According to r²SCAN + one-dimensional multiphonon theory with HSE06 coupling, a nitrogen self-interstitial in AlN (aluminum nitride) (net spin 1 μB at charge +2 and 2 μB at charge +1) (remark: one charge would lose its carrier to a band; other routes probably dominate; depends on where the coupling is taken; such values missed their lab check badly, and real capture can be far faster) has a direct multiphonon hole capture cross-section at 300 K, charge state +1 of 1.1e-23 cm².
At the DD-r²SCAN + one-dimensional multiphonon theory with HSE06 coupling level, a lead-on-zirconium substitution in monoclinic ZrO2 [P2_1/c] (net spin 0 μB at charge 0 and 1 μB at charge -1) (remark: one charge is never the lowest (negative U); from an extrapolated curve; such values missed their lab check badly, and real capture can be far faster) shows a σ_n(T = 300 K) for direct multiphonon capture of an electron at a defect of charge 0 of 2.5e-17 cm².
At the DD-r²SCAN + one-dimensional multiphonon theory with HSE06 coupling level, a complex of hydrogen in an interstitial position and a gallium vacancy in β-Ga2O3 [C2/m] (on the Ga site with 4 O neighbours at a mean 1.84 Å, net spin 1 μB at charge +1 and 2 μB at charge 0, in a metastable form at charge +1) (remark: may be a broken-symmetry spin state; one charge is never the lowest (negative U); the spin is unsure; the host also self-traps holes; from an extrapolated curve; other routes probably dominate; such values missed their lab check badly, and real capture can be far faster) shows a direct multiphonon hole capture cross-section at 300 K, charge state 0 of 5e-18 cm².
At the r²SCAN + one-dimensional multiphonon theory with HSE06 coupling level, a technetium-on-titanium substitution in antiferrodistortive SrTiO3 (net spin 3 μB at charge 0 and 2 μB at charge -1) (remark: one charge would lose its carrier to a band; depends on the cell's size; may include a distortion of the host itself; such values missed their lab check badly, and real capture can be far faster) shows a σ_n(T = 300 K) for direct multiphonon capture of an electron at a defect of charge 0 of 1.2e-16 cm².
At the HISS + one-dimensional multiphonon theory with HSE06 coupling level, a complex of a carbon vacancy and a silicon-on-carbon antisite in 4H-SiC (on the hexagonal site of C and the quasi-cubic site of C, net spin 1 μB at charge +1 and 0 μB at charge 0, in a metastable form at charge +1) (remark: from an extrapolated curve; such values missed their lab check badly, and real capture can be far faster) shows a direct multiphonon hole capture cross-section at 300 K, charge state 0 of 1.8e-17 cm².
At the HISS + one-dimensional multiphonon theory with HSE06 coupling level, hydrogen in an interstitial position in CdTe (cadmium telluride) (net spin 1 μB at charge 0 and 0 μB at charge -1) (remark: one charge is never the lowest (negative U); one vibration describes it poorly; from an extrapolated curve; such values missed their lab check badly, and real capture can be far faster) shows a direct multiphonon hole capture cross-section at 300 K, charge state -1 of 1.5e-14 cm².
At the HSE06 + one-dimensional multiphonon theory level, a complex of an oxygen vacancy and a gallium-on-aluminum substitution in α-Al2O3 [R-3c] (net spin 0 μB at charge +2 and 1 μB at charge +1, in a metastable form at charge +1) (remark: one charge is never the lowest (negative U); such values missed their lab check badly, and real capture can be far faster) shows a direct multiphonon hole capture cross-section at 300 K, charge state +1 of 1e-24 cm², a direct multiphonon hole capture cross-section at 450 K, charge state +1 of 1.2e-23 cm² and a direct multiphonon hole capture coefficient at 300 K for the defect in charge state +1 of 8.3e-18 cm³/s.
At the r²SCAN + one-dimensional multiphonon theory with HSE06 coupling level, Ti on Si's site next to a vacancy of N in beta-Si3N4 [P63/m] (on the N site with 3 Si neighbours at a mean 1.74 Å, net spin 1 μB at charge -2 and 2 μB at charge -3) (remark: the spin is unsure; the repulsion is overstated; such values missed their lab check badly, and real capture can be far faster) shows a σ_n(T = 300 K) for direct multiphonon capture of an electron at a defect of charge -2 of 3.5e-22 cm².
According to HISS + one-dimensional multiphonon theory with HSE06 coupling, N on O's site in rutile GeO2 [P42/mnm] (net spin 1 μB at charge +2 and 0 μB at charge +1, in a metastable form at charge +2) (remark: one charge is never the lowest (negative U); the carrier changes its orbital on the way; from an extrapolated curve; such values missed their lab check badly, and real capture can be far faster) has a direct multiphonon hole capture cross-section at 300 K, charge state +1 of 8.8e-18 cm².
At the HISS + one-dimensional multiphonon theory with HSE06 coupling level, Cd on Sn's site in rutile SnO2 [P42/mnm] (net spin 1 μB at charge -1 and 0 μB at charge -2) (remark: the carrier changes its orbital on the way; such values missed their lab check badly, and real capture can be far faster) shows a σ_n(T = 300 K) for direct multiphonon capture of an electron at a defect of charge -1 of 3.6e-18 cm².
According to HSE06 + one-dimensional multiphonon theory, an oxygen vacancy in cubic Sc2O3 [Ia-3] (net spin 0 μB at charge +2 and 1 μB at charge +1) (remark: from an extrapolated curve; other routes probably dominate; depends on where the coupling is taken; such values missed their lab check badly, and real capture can be far faster) has a σ_n(T = 300 K) for direct multiphonon capture of an electron at a defect of charge +2 of 4.7e-17 cm², a σ_n(T = 150 K) for direct multiphonon capture of an electron at a defect of charge +2 of 3.1e-17 cm², a σ_n(T = 450 K) for direct multiphonon capture of an electron at a defect of charge +2 of 1e-16 cm², a C_n (300 K, direct multiphonon capture, defect charge q = +2 before capture) of 5.3e-10 cm³/s and an activation energy of the electron capture cross-section near 300 K, charge state +2 of 0.04 eV.
At the HISS + one-dimensional multiphonon theory with HSE06 coupling level, an antimony-on-lanthanum substitution in A-type La2O3 (net spin 1 μB at charge -1 and 0 μB at charge -2, in a metastable form at charge -1) (remark: one charge is never the lowest (negative U); depends on where the coupling is taken; such values missed their lab check badly, and real capture can be far faster) shows a σ_n(T = 300 K) for direct multiphonon capture of an electron at a defect of charge -1 of 4.1e-18 cm².
According to r²SCAN + one-dimensional multiphonon theory with HSE06 coupling, a complex of a fluorine-on-oxygen substitution and a carbon-on-silicon substitution in alpha-quartz SiO2 (net spin 0 μB at charge +1 and 1 μB at charge 0, in a metastable form at charge 0) (remark: the carrier changes its orbital on the way; such values missed their lab check badly, and real capture can be far faster) has a direct multiphonon hole capture cross-section at 300 K, charge state 0 of 7.4e-20 cm².
According to DD-r²SCAN + one-dimensional multiphonon theory with HSE06 coupling, a complex of an oxygen vacancy and a scandium-on-hafnium substitution in ordered Hf0.5Zr0.5O2 [Pc] (on the O site with 2 Hf + 2 Zr neighbours at a mean 2.19 Å, net spin 1 μB at charge 0 and 0 μB at charge -1, in a metastable form at charge 0) (remark: such values missed their lab check badly, and real capture can be far faster) has a σ_n(T = 300 K) for direct multiphonon capture of an electron at a defect of charge 0 of 2.1e-18 cm².
At the HSE06 + one-dimensional multiphonon theory level, a chlorine-on-tellurium substitution in ZnTe (zinc telluride) (net spin 1 μB at charge 0 and 0 μB at charge -1) (remark: one charge is never the lowest (negative U); one vibration describes it poorly; such values missed their lab check badly, and real capture can be far faster) shows a σ_n(T = 300 K) for direct multiphonon capture of an electron at a defect of charge 0 of 1.4e-16 cm², a σ_n(T = 150 K) for direct multiphonon capture of an electron at a defect of charge 0 of 1.4e-19 cm², a σ_n(T = 450 K) for direct multiphonon capture of an electron at a defect of charge 0 of 1.2e-15 cm², a C_n (300 K, direct multiphonon capture, defect charge q = 0 before capture) of 4.9e-09 cm³/s and an activation energy of the electron capture cross-section near 300 K, charge state 0 of 0.17 eV.
At the HSE06 + one-dimensional multiphonon theory level, a fluorine vacancy in α-CaF2 (net spin 0 μB at charge +1 and 1 μB at charge 0) (remark: from an extrapolated curve; near or past the s-wave limit, so it only shows fast capture; such values missed their lab check badly, and real capture can be far faster) shows a σ_n(T = 300 K) for direct multiphonon capture of an electron at a defect of charge +1 of 2.9e-12 cm², a σ_n(T = 150 K) for direct multiphonon capture of an electron at a defect of charge +1 of 6.7e-12 cm², a σ_n(T = 450 K) for direct multiphonon capture of an electron at a defect of charge +1 of 1.7e-12 cm², a C_n (300 K, direct multiphonon capture, defect charge q = +1 before capture) of 4.5e-05 cm³/s and an activation energy of the electron capture cross-section near 300 K, charge state +1 of -0.03 eV.
According to DD-r²SCAN + one-dimensional multiphonon theory with HSE06 coupling, B on N's site in BN [F-43m] (net spin 2 μB at charge 0 and 1 μB at charge -1) (remark: the spin is unsure; from an extrapolated curve; other routes probably dominate; such values missed their lab check badly, and real capture can be far faster) has a direct multiphonon hole capture cross-section at 300 K, charge state -1 of 1.7e-19 cm².
According to DD-r²SCAN + one-dimensional multiphonon theory with HSE06 coupling, an iron-on-hafnium substitution in HfSiO4 [I4_1/amd] (net spin 6 μB at charge 0 and 5 μB at charge -1) (remark: the spin is unsure; from an extrapolated curve; near or past the s-wave limit, so it only shows fast capture; such values missed their lab check badly, and real capture can be far faster) has a direct multiphonon hole capture cross-section at 300 K, charge state -1 of 1.2e-13 cm².
At the HISS + one-dimensional multiphonon theory with HSE06 coupling level, Sb on Si's site next to Zn on Si's site in diamond cubic Si [Fd-3m] (net spin 1 μB at charge 0 and 0 μB at charge -1) (remark: from an extrapolated curve; other routes probably dominate; such values missed their lab check badly, and real capture can be far faster) shows a σ_n(T = 300 K) for direct multiphonon capture of an electron at a defect of charge 0 of 1.8e-23 cm² and a direct multiphonon hole capture cross-section at 300 K, charge state -1 of 4.9e-15 cm².
According to DD-r²SCAN + one-dimensional multiphonon theory with HSE06 coupling, a titanium-on-tungsten substitution in 2H-WSe2 (net spin 0 μB at charge 0 and 1 μB at charge -1) (remark: the spin is unsure; from an extrapolated curve; other routes probably dominate; such values missed their lab check badly, and real capture can be far faster) has a direct multiphonon hole capture cross-section at 300 K, charge state -1 of 1.7e-21 cm².
According to HSE06 + one-dimensional multiphonon theory, Sb on Si's site in Si2N2O [Cmc21] (net spin 1 μB at charge -2 and 0 μB at charge -3, in a metastable form at charge -2) (remark: one charge is never the lowest (negative U); the same atoms are lower as another defect; the repulsion is overstated; such values missed their lab check badly, and real capture can be far faster) has a σ_n(T = 300 K) for direct multiphonon capture of an electron at a defect of charge -2 of 7.9e-21 cm², a σ_n(T = 150 K) for direct multiphonon capture of an electron at a defect of charge -2 of 1.3e-22 cm², a σ_n(T = 450 K) for direct multiphonon capture of an electron at a defect of charge -2 of 5.2e-20 cm², a C_n (300 K, direct multiphonon capture, defect charge q = -2 before capture) of 1.4e-13 cm³/s and an activation energy of the electron capture cross-section near 300 K, charge state -2 of 0.13 eV.
According to DD-r²SCAN + one-dimensional multiphonon theory with HSE06 coupling, a chromium-on-boron substitution in zinc-blende BAs (net spin 2 μB at charge +1 and 3 μB at charge 0) (remark: may be a broken-symmetry spin state; from an extrapolated curve; such values missed their lab check badly, and real capture can be far faster) has a direct multiphonon hole capture cross-section at 300 K, charge state 0 of 6.6e-15 cm².
According to HISS + one-dimensional multiphonon theory with HSE06 coupling, a lanthanum vacancy in rhombohedral LaAlO3 (net spin 5 μB at charge +2 and 4 μB at charge +1) (remark: a real capture probably passes through an excited state; the carrier changes its orbital on the way; such values missed their lab check badly, and real capture can be far faster) has a direct multiphonon hole capture cross-section at 300 K, charge state +1 of 4.4e-18 cm².
At the DD-r²SCAN + one-dimensional multiphonon theory with HSE06 coupling level, a complex of fluorine in an interstitial position and an iron-on-gallium substitution in GaN (gallium nitride) (net spin 4 μB at charge 0 and 5 μB at charge -1) (remark: the same atoms are lower as another defect; from an extrapolated curve; near or past the s-wave limit, so it only shows fast capture; such values missed their lab check badly, and real capture can be far faster) shows a direct multiphonon hole capture cross-section at 300 K, charge state -1 of 2.2e-14 cm².